Calculated properties

| Formula | Space group | Method | Result |
|---|---|---|---|
| NaSr2LaTi4O12 | P-42m | DFT-r2SCAN | mean atoms-in-molecules (AIM) charge on Na 0.90 e; mean atoms-in-molecules (AIM) charge on Sr 1.62 e; mean atoms-in-molecules (AIM) charge on La 2.18 e; mean atoms-in-molecules (AIM) charge on Ti 2.34 e; mean atoms-in-molecules (AIM) charge on O -1.31 e |
| Al<sub>3</sub>IrZr<sub>2</sub> | P6<sub>3</sub>/mmc, hexagonal | DFT-r2SCAN | mean atoms-in-molecules (AIM) charge on Zr 1.23 e; mean atoms-in-molecules (AIM) charge on Ir -4.38 e; mean atoms-in-molecules (AIM) charge on Al 0.64 e |
| B<sub>2</sub>Co<sub>5</sub>NbSc<sub>2</sub> | P4/mbm, tetragonal | DFT-r2SCAN | mean atoms-in-molecules (AIM) charge on Sc 1.56 e; mean atoms-in-molecules (AIM) charge on Nb 0.92 e; mean atoms-in-molecules (AIM) charge on Co -0.58 e; mean atoms-in-molecules (AIM) charge on B -0.59 e |
| CaGeSeO6 | P-31c | DFT-r2SCAN | mean atoms-in-molecules (AIM) charge on Ca 1.69 e; mean atoms-in-molecules (AIM) charge on Ge 2.55 e; mean atoms-in-molecules (AIM) charge on Se 2.93 e; mean atoms-in-molecules (AIM) charge on O -1.19 e |
| GeO<sub>4</sub>Pd | C2/m, monoclinic | r2SCAN+rVV10 | mean atoms-in-molecules (AIM) charge on Pd 1.50 e; mean atoms-in-molecules (AIM) charge on Ge 2.45 e; mean atoms-in-molecules (AIM) charge on O -0.99 e |
| La4Pd3Al | Pmm2 | DFT-r2SCAN | mean atoms-in-molecules (AIM) charge on La 1.30 e; mean atoms-in-molecules (AIM) charge on Pd -1.49 e; mean atoms-in-molecules (AIM) charge on Al -0.71 e |
| Ba<sub>2</sub>O<sub>21</sub>Ta<sub>6</sub>Te<sub>2</sub> | C2/m, monoclinic | DFT-r2SCAN | mean atoms-in-molecules (AIM) charge on Ba 1.69 e; mean atoms-in-molecules (AIM) charge on Ta 3.06 e; mean atoms-in-molecules (AIM) charge on Te 2.36 e; mean atoms-in-molecules (AIM) charge on O -1.26 e |
| Ir<sub>2</sub>La<sub>8</sub>PtRu | P2/m, monoclinic | DFT-r2SCAN | mean atoms-in-molecules (AIM) charge on La 1.11 e; mean atoms-in-molecules (AIM) charge on Ru -2.12 e; mean atoms-in-molecules (AIM) charge on Ir -2.29 e; mean atoms-in-molecules (AIM) charge on Pt -2.17 e |
| C<sub>10</sub>H<sub>9</sub>ClN<sub>2</sub>O | P-1, triclinic | r2SCAN+rVV10 | mean atoms-in-molecules (AIM) charge on C 0.22 e; mean atoms-in-molecules (AIM) charge on H 0.13 e; mean atoms-in-molecules (AIM) charge on O -1.28 e; mean atoms-in-molecules (AIM) charge on N -0.89 e; mean atoms-in-molecules (AIM) charge on Cl -0.27 e |
| Ba2Zn3In5 | Ibam | DFT-r2SCAN | mean atoms-in-molecules (AIM) charge on Ba 1.23 e; mean atoms-in-molecules (AIM) charge on Zn -0.31 e; mean atoms-in-molecules (AIM) charge on In -0.30 e |
| GeNbRh | Pnma, orthorhombic | DFT-r2SCAN | mean atoms-in-molecules (AIM) charge on Nb 1.23 e; mean atoms-in-molecules (AIM) charge on Rh -0.81 e; mean atoms-in-molecules (AIM) charge on Ge -0.42 e |
| K3WF7 | Cm | r2SCAN+U | mean atoms-in-molecules (AIM) charge on K 0.91 e; mean atoms-in-molecules (AIM) charge on W 2.72 e; mean atoms-in-molecules (AIM) charge on F -0.78 e |
| Al<sub>2</sub>Au<sub>2</sub>LaMg | P-3m1, trigonal | DFT-r2SCAN | mean atoms-in-molecules (AIM) charge on La 1.59 e; mean atoms-in-molecules (AIM) charge on Mg 1.60 e; mean atoms-in-molecules (AIM) charge on Au -2.78 e; mean atoms-in-molecules (AIM) charge on Al 1.19 e |
| Au<sub>3</sub>Ge<sub>4</sub>La<sub>2</sub>Sn | P-4m2, tetragonal | DFT-r2SCAN | mean atoms-in-molecules (AIM) charge on La 1.62 e; mean atoms-in-molecules (AIM) charge on Au -0.96 e; mean atoms-in-molecules (AIM) charge on Sn 0.05 e; mean atoms-in-molecules (AIM) charge on Ge -0.10 e |
| F<sub>6</sub>LiSiTl | P312, trigonal | DFT-r2SCAN | mean atoms-in-molecules (AIM) charge on Li 0.92 e; mean atoms-in-molecules (AIM) charge on Tl 0.94 e; mean atoms-in-molecules (AIM) charge on Si 3.41 e; mean atoms-in-molecules (AIM) charge on F -0.88 e |
| Ba<sub>2</sub>CoGa<sub>6</sub>Ir | R-3m, rhombohedral | DFT-r2SCAN | mean atoms-in-molecules (AIM) charge on Ba 1.13 e; mean atoms-in-molecules (AIM) charge on Co -0.62 e; mean atoms-in-molecules (AIM) charge on Ir -1.41 e; mean atoms-in-molecules (AIM) charge on Ga -0.04 e |